Fe<sub>7</sub>Ta (Fm-3m, No. 225), in the TaPd<sub>7</sub> lattice; OFR2; density of states within about 0.2 eV of the Fermi level: 1.345 states/eV per atom; spin polarisation near the Fermi level: -80.58 %; largest spin moment on one atom: 3.035 μB
Sn<sub>4</sub>InCu<sub>2</sub>Au (P-3m1, No. 164); r2SCAN-L; density of states within about 0.2 eV of the Fermi level: 0.436 states/eV per atom
La4IrRh3Au2 (Cm), +1.5% uniaxial strain along [100]; PBEsol; density of states within about 0.2 eV of the Fermi level: 0.662 states/eV per atom; energy relative to the unstrained cell: 1.160 meV/atom; uniaxial stress, positive in tension: 0.976 GPa
PtPd<sub>2</sub>C<sub>2</sub> (C2, No. 5); PBEsol; density of states within about 0.2 eV of the Fermi level: 0.445 states/eV per atom
Ag7In (Fmmm), on the lattice of Ag7Al; HSE06; density of states within about 0.2 eV of the Fermi level: 0.213 states/eV per atom
MoTa<sub>4</sub>Zr (Amm2, No. 38), (010) biaxial strain, ε = +3%; LAK; density of states within about 0.2 eV of the Fermi level: 1.141 states/eV per atom
Pb<sub>2</sub>NiSr (Cmcm, No. 63), external pressure of 4.5 GPa; PBEsol; density of states within about 0.2 eV of the Fermi level: 0.554 states/eV per atom
ordered BaSn<sub>1.5</sub>Ge<sub>0.5</sub> (Imm2, No. 44); PBEsol; density of states within about 0.2 eV of the Fermi level: 0.492 states/eV per atom
PdZrSc<sub>2</sub> (P4/mmm, No. 123); PBEsol; density of states within about 0.2 eV of the Fermi level: 1.107 states/eV per atom; mean Fermi velocity: 3.028 10⁵ m/s
A15 V3Sn (Pm-3n); WC (remark: doubtful: the average over energy may be far from the value at the Fermi level itself, and can even change the other way); density of states within about 0.2 eV of the Fermi level: 1.613 states/eV per atom
Sn7Si2C (R3m); SOGGA; density of states within about 0.2 eV of the Fermi level: 0.307 states/eV per atom
Pt<sub>2</sub>TiS<sub>2</sub>Se<sub>4</sub> (P-3m1, No. 164); r2SCAN+D3(BJ); density of states within about 0.2 eV of the Fermi level: 0.247 states/eV per atom